* CaCdF₄ in P4/mmm, tetragonal: WC (remark: doubtful: it includes the strain energy of another functional's geometry) excess enthalpy over a mechanical mixture of Fm3̄m CaF₂ and Fm3̄m CdF₂ 2.187 meV/atom